Calculated properties

Hf3ZrBN3 (space group Pm-3m, #221) / r2SCAN / colour CIELAB (L*): 74 / colour CIELAB (a*): 4 / colour CIELAB (b*): 14 / colour CIELAB (C*): 15
CaIr6Si4 (space group P-6m2, #187) / r2SCAN / wavelength (dip in reflectance): 700 nm / reflectance (dip in reflectance): 48 %
PtSn5Se4 (space group I4/mmm) / r2SCAN+rVV10 / states at Fermi level with spin-orbit coupling: 0.25 per eV per atom
MgNiSn (space group F-43m, #216) / r2SCAN / formation energy: -0.25 eV/atom
Sc3ZrCo2 (space group Pmc2_1, #26) / r2SCAN / colour CIELAB (L*): 77 / colour CIELAB (a*): 1 / colour CIELAB (b*): -2 / colour CIELAB (C*): 2
K2MoI2Cl4 (space group C2/m, #12) / r2SCAN+U+rVV10 / theoretical least direct gap: 0.86 eV / theoretical band gap with spin-orbit coupling: 0.74 eV
AcFePtO6 (space group P312) / r2SCAN+U / nearest neighbours (Fe–O): 1.88 Å / nearest neighbours (Pt–O): 2.00 Å / nearest neighbours (Ac–O): 2.50 Å
Rb2Er2TeS6 (space group C2/m, #12) / r2SCAN+rVV10 / nearest neighbours (Te–S): 2.67 Å / nearest neighbours (Er–S): 2.71 Å / nearest neighbours (Rb–S): 3.31 Å